[ωB97M-V/C-PCM//B3LYP-D4] aqueous cleavage of the Ge-O bond of Ge(GeH3)3-OGeH3 (a cluster model of germanium's native oxide) by water, model with 3 extra explicit waters, reacting directly in pure water without forming an adduct (remark: this method missed its lab check): effective activation Gibbs energy at 25 °C (maximum rise above the lowest preceding minimum, reactants included) = 107.0 kJ/mol, lg(k/s⁻¹) per bond from Eyring theory in pure H2O at 25 °C = -5.9
[DLPNO-CCSD(T)/CBS//B3LYP-D4 plus ωB97M-V/SMD solvation] reaction of the HF2⁻ anion with Al(OH)2(H2O)–NHAl(OH)2(H2O) (model compound for AlN) that cleaves the Al–N linkage in water, 3 added explicit waters, c(etchant) = 1 mol/L, via initial addition of the new group to the metal (remark: this method missed its lab check; the metal has fewer neighbors than in many solids, so may react far more easily than its film; the metal may hold too few waters; ωB97M-V's barriers on metals are below measured ones; forms with a further bridge, which can be much lower, were left out): effective activation Gibbs energy at 25 °C (maximum rise above the lowest preceding minimum, reactants included) = 48.6 kJ/mol, base-10 logarithm of the per-bond Eyring rate in s⁻¹ at 25 °C and an etchant concentration of 1 mol L⁻¹ = 4.3
[ωB97M-V/C-PCM//B3LYP-D4] aqueous-phase reaction of HF, aided by H3O⁺, with the silicon nitride model compound SiF3-N(SiH3)2 to break the Si–N bond, associative route in 1 M pre-associated etchant with 3 extra explicit solvent waters (remark: this method missed its lab check; ωB97M-V's Si-N barriers are far below those from measured etch rates): effective activation Gibbs energy at 25 °C (maximum rise above the lowest preceding minimum, reactants included) = 63.2 kJ/mol, log10 k (Eyring, per bond, k in s⁻¹, 25 °C, 1 M preassociated etchant) = 1.7
[ωB97M-V/C-PCM//B3LYP-D4] aqueous cleavage of the Si-N bond of SiF3-NHSiH3 (a cluster model of silicon nitride) by NH2OH (by its O), 3 added explicit waters, c(etchant) = 1 mol/L, associative path instead of the lowest path located (remark: this method missed its lab check; rough, as a constrained structure stands in for a saddle; ωB97M-V's Si-N barriers are far below those from measured etch rates): effective activation Gibbs energy at 25 °C (maximum rise above the lowest preceding minimum, reactants included) = 47.6 kJ/mol
[DLPNO-CCSD(T)/CBS//B3LYP-D4 plus ωB97M-V/SMD solvation] aqueous-phase rupture of the Si–O linkage in Si(OH)F2-OSiH3, a cluster mimicking SiO2, by a pair of HF molecules, associative route in 1 M pre-associated etchant with 3 extra explicit solvent waters (remark: this method missed its lab check): effective activation Gibbs energy at 25 °C (maximum rise above the lowest preceding minimum, reactants included) = 47.0 kJ/mol, log10 k (Eyring, per bond, k in s⁻¹, 25 °C, 1 M preassociated etchant) = 4.6
[LC-ωPBE-D3(BJ)/SMD//B3LYP-D4] aqueous-phase scission of the gallium–phosphorus bond in Ga(OH)2(H2O)-PH2 (a molecular model for GaP) by HF, 1 further explicit water, etchant at 1 mol/L, a path on which the metal first binds the new group (remark: this method missed its lab check; the metal has fewer neighbors than in many solids, so may react far more easily than its film; the metal may hold too few waters; ωB97M-V's barriers on metals are below measured ones): effective activation Gibbs energy at 25 °C (maximum rise above the lowest preceding minimum, reactants included) = 55.0 kJ/mol, base-10 logarithm of the per-bond Eyring rate in s⁻¹ at 25 °C and an etchant concentration of 1 mol L⁻¹ = 3.2
[LC-ωPBE-D3(BJ)/SMD//B3LYP-D4] the aqueous cleavage of the Si-N bond of Si(NH2)2F-NHSiH3 (a cluster model of silicon nitride) by water (helped by HF), 3 further explicit waters, etchant at 1 mol/L, an alternative to the lowest path found, associative path (remark: this method missed its lab check; ωB97M-V's Si-N barriers are far below those from measured etch rates): effective activation Gibbs energy at 25 °C (maximum rise above the lowest preceding minimum, reactants included) = 33.8 kJ/mol
[r²SCAN-D4/SMD//B3LYP-D4] the aqueous cleavage of the Zr-O bond of ZrF3-OZr(OH)3 (a cluster model of ZrO2) by H3PO4, 3 further explicit waters, etchant at 1 mol/L, an alternative to the lowest path found, a path on which the metal first binds the new group (remark: this method missed its lab check; the metal has fewer neighbors than in many solids, so may react far more easily than its film; the metal may hold too few waters; ωB97M-V's barriers on metals are below measured ones; forms with a further bridge, which can be much lower, were left out): effective activation Gibbs energy at 25 °C (maximum rise above the lowest preceding minimum, reactants included) = 60.0 kJ/mol
[ωB97M-V/C-PCM//B3LYP-D4] Si-H cleavage by OH⁻(aq) in Si(SiH3)(OH)2-H (cluster model for Si), 3 added explicit waters, c(etchant) = 1 mol/L, associative path instead of the lowest path located (remark: this method missed its lab check): effective activation Gibbs energy at 25 °C (maximum rise above the lowest preceding minimum, reactants included) = 39.0 kJ/mol
[DLPNO-CCSD(T)/CBS//B3LYP-D4 plus ωB97M-V/SMD solvation] the aqueous cleavage of the Si-O bond of SiF3-OSiH3 (a cluster model of SiO2) by water (helped by F⁻), 3 further explicit waters, etchant at 1 mol/L, an alternative to the lowest path found, associative path (remark: this method missed its lab check; rough, as a constrained structure stands in for a saddle): effective activation Gibbs energy at 25 °C (maximum rise above the lowest preceding minimum, reactants included) = 61.2 kJ/mol
[DLPNO-CCSD(T)/CBS//B3LYP-D4 plus ωB97M-V/SMD solvation] the aqueous cleavage of the B-O bond of [B(OH)2F-OSiH3]⁻ (a cluster model of borosilicate glass) by acid hydrolysis with H3O⁺, 3 further explicit waters, etchant at 1 mol/L, dissociative path (remark: this method missed its lab check): effective activation Gibbs energy at 25 °C (maximum rise above the lowest preceding minimum, reactants included) = 34.1 kJ/mol, base-10 logarithm of the per-bond Eyring rate in s⁻¹ at 25 °C and an etchant concentration of 1 mol L⁻¹ = 6.8
[ωB97M-V/C-PCM//B3LYP-D4] aqueous-phase Si–N bond cleavage by H2O, aided by H3PO4, in the SiO_xN_y model cluster Si(OSiH3)3-NHSiH3, with 3 extra explicit water molecules and 1 M etchant, via an associative route (remark: this method missed its lab check; ωB97M-V's Si-N barriers are far below those from measured etch rates): effective activation Gibbs energy at 25 °C (maximum rise above the lowest preceding minimum, reactants included) = 67.8 kJ/mol, base-10 logarithm of the per-bond Eyring rate in s⁻¹ at 25 °C and an etchant concentration of 1 mol L⁻¹ = 0.9
[ωB97M-V/C-PCM//B3LYP-D4] Si-N cleavage reaction in the SiN_x wet etch by aqueous HCl (model cluster Si(OH)3-NHSiH3), 3 extra explicit H2O, preassociated etchant at 1 mol/L, alternative to the lowest path found, direct route, no adduct (remark: this method missed its lab check; ωB97M-V's Si-N barriers are far below those from measured etch rates): effective activation Gibbs energy at 25 °C (maximum rise above the lowest preceding minimum, reactants included) = 45.9 kJ/mol
[ωB97M-V/C-PCM//B3LYP-D4] reaction of aqueous OH⁻ with Si(SiH3)3-F (a cluster model of Si after halogen etching) that breaks the Si-F bond, 1 further explicit water, etchant at 1 mol/L, associative path (remark: this method missed its lab check; rough, as its top isn't a saddle; with so few waters the separated reactants lie too high, so the etchant seems too reactive): effective activation Gibbs energy at 25 °C (maximum rise above the lowest preceding minimum, reactants included) = 31.8 kJ/mol, base-10 logarithm of the per-bond Eyring rate in s⁻¹ at 25 °C and an etchant concentration of 1 mol L⁻¹ = 7.2
[ωB97M-V/C-PCM//B3LYP-D4] reaction Si(OH)3-OSiH3 + HF + CH3COOH (aq, Si-O cleavage, SiO2 cluster model), 3 extra explicit H2O, [preassociated etchant] = 1 M, associative alternative to the lowest-energy path found (remark: this method missed its lab check): effective activation Gibbs energy at 25 °C (maximum rise above the lowest preceding minimum, reactants included) = 54.7 kJ/mol
[DLPNO-CCSD(T)/CBS//B3LYP-D4 plus ωB97M-V/SMD solvation] hydrolysis of the Si–C bond of SiF3-CH3 (a low-k organosilicate cluster model) in aqueous solution, 1 further explicit water, in pure water, associative path (remark: this method missed its lab check; a lower path may exist): effective activation Gibbs energy at 25 °C (maximum rise above the lowest preceding minimum, reactants included) = 197.7 kJ/mol, lg(k/s⁻¹) per bond from Eyring theory in pure H2O at 25 °C = -21.8